First-principles data

We ran r2SCAN+rVV10 on NaPbPd2 (No. 225) and found that its average volume per atom is 17.9 A^3/atom.